Simulation summary

When CdZnSe2 (R3m) (+2% biaxial strain in the (0001) plane, other dimensions held) is calculated with vdW-DF2, the energy relative to the unstrained cell is 7.193 meV/atom and the mean in-plane stress, positive in tension is 1.987 GPa.
When tetragonal Cs₄TlCl₅ (I4) (+1.2% uniaxial deformation along [100]) is calculated with SevenNet-l3i5+D3(BJ) (machine-learned potential), the energy relative to the unstrained cell is 0.274 meV/atom and the uniaxial stress, positive in tension is 0.187 GPa.
We ran Stillinger-Weber (force field) on CdTe (+3% uniaxial deformation along [001]) and found that its energy relative to the unstrained cell is 3.100 meV/atom and its uniaxial stress, positive in tension is 0.975 GPa.
When ferroelectric LiNbO₃ (-0.5% biaxial strain parallel to (11-20)) is calculated with r²SCAN, the energy relative to the unstrained cell is 0.418 meV/atom and the mean in-plane stress, positive in tension is -1.278 GPa.
When berndtite (SnS₂) (P-3m1) (-0.8% uniaxial deformation along [11-20]) is calculated with vdW-DF2, the energy relative to the unstrained cell is 0.426 meV/atom and the uniaxial stress, positive in tension is -0.654 GPa.
We ran GGA-PBEsol on MgZn3O4 (Cmmm) (-3.6% uniaxial strain along [100]) and found that its energy relative to the unstrained cell is 9.467 meV/atom and its uniaxial stress, positive in tension is -8.509 GPa.
We ran r²SCAN on rocksaline MgMoN₂ (shear strain of +4.5% between the [0001] and [11-20] directions) and found that its energy relative to the unstrained cell is 11.03 meV/atom and its shear stress is 8.122 GPa.
When hexagonal N (P6₃/mmc) (+4.5% uniaxial deformation along [11-20]) is calculated with PET-OMAD-S+D3(BJ) (machine-learned potential) (remark: doubtful: it relaxed to a cell whose proportions differ from the given one's by over 8%), the energy relative to the unstrained cell is 0.721 meV/atom and the uniaxial stress, positive in tension is 0.214 GPa.
When tetragonal PoGa₂S₄ (I4/m) (+3.6% biaxial strain parallel to (001)) is calculated with vdW-DF-cx, the energy relative to the unstrained cell is 7.262 meV/atom and the mean in-plane stress, positive in tension is 1.408 GPa.
When tetragonal AgCd₂GaTe₄ (I-42m) (+0.5% biaxial strain parallel to (001)) is calculated with GGA-PBEsol, the energy relative to the unstrained cell is 0.221 meV/atom and the mean in-plane stress, positive in tension is 0.220 GPa.
When full-Heusler NbFe₂Al (+2% biaxial strain parallel to (110)) is calculated with LDA, the energy relative to the unstrained cell is 13.15 meV/atom and the mean in-plane stress, positive in tension is 8.451 GPa.
We ran GGA-PBEsol on tetragonal SrHfO₃ (I4/mcm) (+2% biaxial strain parallel to (001)) and found that its energy relative to the unstrained cell is 10.07 meV/atom and its mean in-plane stress, positive in tension is 5.829 GPa.
When CuCd2InSe4 (Cm) (+2% biaxial strain in the (010) plane) is calculated with LDA, the energy relative to the unstrained cell is 5.865 meV/atom and the mean in-plane stress, positive in tension is 1.840 GPa.
We ran r²SCAN on monoclinic MgCd₅S₆ (Cm) (-2.4% biaxial strain parallel to (010)) and found that its energy relative to the unstrained cell is 7.796 meV/atom and its mean in-plane stress, positive in tension is -2.061 GPa.
When cubic MgYAuGa (F-43m) (+2% uniaxial deformation along [110]) is calculated with r²SCAN+SOC, the energy relative to the unstrained cell is 2.143 meV/atom and the uniaxial stress, positive in tension is 1.670 GPa.
When CuAl2-type FeGe₂ (+2.4% biaxial strain parallel to (110)) is calculated with HSE (remark: doubtful), the energy relative to the unstrained cell is 9.284 meV/atom and the mean in-plane stress, positive in tension is 3.735 GPa.
When Cu2SnS3 (Cc) (-0.5% uniaxial strain along [001]) is calculated with GGA-PBEsol, the energy relative to the unstrained cell is 0.121 meV/atom and the uniaxial stress, positive in tension is -0.398 GPa.
When tetragonal NaHS (I4/m) (-2.4% biaxial strain parallel to (001)) is calculated with SevenNet-0 (machine-learned potential), the energy relative to the unstrained cell is 3.539 meV/atom and the mean in-plane stress, positive in tension is -1.345 GPa.
When In2GaAlSb3As (P1) (-1% biaxial strain in the (001) plane) is calculated with GGA-PBEsol, the energy relative to the unstrained cell is 1.406 meV/atom and the mean in-plane stress, positive in tension is -0.764 GPa.
We ran PET-OMAD-S+D3(BJ) (machine-learned potential) on monoclinic SO₃ (P2₁/c) (+3% biaxial strain parallel to (010)) and found that its energy relative to the unstrained cell is 1.323 meV/atom and its mean in-plane stress, positive in tension is 0.445 GPa.
When CaO ((110) biaxial strain, ε∥ = +2%, ε⊥ = 0) is calculated with r²SCAN, the energy relative to the unstrained cell is 8.883 meV/atom and the mean in-plane stress, positive in tension is 5.252 GPa.
We ran GGA-PBEsol on half-Heusler ScPtSb (F-43m) (-1% biaxial strain parallel to (110)) and found that its energy relative to the unstrained cell is 3.111 meV/atom and its mean in-plane stress, positive in tension is -2.378 GPa.
We ran GGA-PBEsol on monoclinic NaLa₂TaO₆ (P2₁/c) ((010) biaxial strain, ε∥ = -2.4%, ε⊥ = 0) and found that its energy relative to the unstrained cell is 12.61 meV/atom and its mean in-plane stress, positive in tension is -6.600 GPa.
We ran PET-MAD-S 1.6 (machine-learned potential) on orthorhombic AlBNP (Pmm2) (+2.4% uniaxial deformation along [001]) (remark: doubtful: it relaxed to a cell whose proportions differ from the given one's by over 8%) and found that its energy relative to the unstrained cell is 4.084 meV/atom and its uniaxial stress, positive in tension is 4.680 GPa.